Computed values

[Ni(C3H4N2)2(OH)(H2O)3]+ in aqueous media (octahedral, triplet, ligand bound by 2 ring N, protonated at ring N ×2; ligand, in any protonation state: pyrazole) was studied in ωB97M-V/SMD//B3LYP-D4 with no outer waters, where its Ni charge in Knizia's intrinsic atomic orbital scheme equals 1.35 e, its mean intrinsic atomic orbital charge per pyrazole ligand equals 0.07 e, its average IAO charge per water ligand equals 0.08 e, its hydroxo ligand charge q(OH) from IAO population analysis equals -0.72 e, its IAO partial charge of the most positively charged hydrogen atom equals 0.429 e and its spin population ρs(Ni) equals 1.74.